YTa$_{2}$Al$_{4}$ (I4/mmm, #139) / r²SCAN / bulk modulus: 129 GPa